DFT results

ordered SiSe0.5S0.5 (C2) / HSE06 (remark: doubtful: it includes the strain energy of another functional's geometry) / ΔH_mix relative to SiS (C2/m) and SiSe (C2/m) 0.600 meV per atom